DFT results

| formula | space group | theory | result |
|---|---|---|---|
| BaPd(SO4)2 | C2/m | hybrid DFT (HSE06) | calculated energy band gap 3.33 eV |
| FeGa2Ir2MgTi2 | P-4m2, no. 115 | DFT (r2SCAN) | calculated energy band gap 0.00 eV |
| Lu2NiSn6 | Cmmm, no. 65 | DFT (r2SCAN) | calculated Eg^SOC 0.00 eV |
| CaMg3O12Si4 | C2, no. 5 | DFT (r2SCAN) | elastic modulus c44 83.5 GPa; elastic modulus c55 44.4 GPa; elastic modulus c66 69.9 GPa; elastic modulus c15 27.3 GPa; elastic modulus c25 21.0 GPa; elastic modulus c35 31.6 GPa |
| Cs2KIF8 | I-4m2 | hybrid DFT (HSE06) | calculated energy band gap 5.55 eV |
| CoHfSi2Zr | C2/m, no. 12 | DFT (r2SCAN) | maximum spin moment within an atomic sphere 0.85 μ_B |
| As2SrZr | R-3m, no. 166 | r2SCAN+rVV10 | abs. cross section per particle volume (small sphere in water, 400–700 nm) 16 μm²/μm³; abs. cross section per particle volume (small sphere in water, 700–1350 nm) 4.9 μm²/μm³ |
| RbKEu2Bi2 | P4mm | r2SCAN+rVV10 | average volume per atom 43.8 A^3/atom |
| Cs3H8KZn2 | P-3m1, no. 164 | r2SCAN + SOC | VB spin splitting 0.00 meV; valence-band spin-splitting coefficient α 0.00 eV Å; conduction band spin-splitting energy 0.00 meV; conduction band spin splitting parameter αc 0.00 eV Å |
| Mg3Pd2Sr | P6/mmm, no. 191 | DFT (r2SCAN) | Sr 4d PDOS at EF (states/eV/Sr atom) 0.64; Pd 4d PDOS at EF (states/eV/Pd atom) 0.12 |
| GeTe | P3m1, no. 156 | r2SCAN+rVV10 | N(EF) including spin-orbit coupling 0.11 per eV per atom |
| Au2CLa8 | C2/m, no. 12 | DFT (r2SCAN) | elastic modulus c11 40.4 GPa; elastic modulus c12 13.0 GPa; elastic modulus c13 21.2 GPa; elastic modulus c22 62.6 GPa; elastic modulus c23 23.2 GPa; elastic modulus c33 45.8 GPa |
| AgCuPd | Cmcm, no. 63 | DFT (r2SCAN) | smallest copper–copper separation d_min 2.40 Å; shortest Cu–Ag bond length 2.57 Å; shortest Pd–Cu bond length 2.67 Å |
| C9H9N3O2 | P-1 | r2SCAN+rVV10 | ΔHf -0.06 eV per atom |
| HfNTa | C2/m, no. 12 | DFT (r2SCAN) | (ρλ)_max (worst transport axis) 35.4 ×10⁻¹⁶ Ω m² |
| Cl5PuRb2 | Pnma, no. 62 | r2SCAN+rVV10 | conduction-band effective mass along b 2.8 m_e |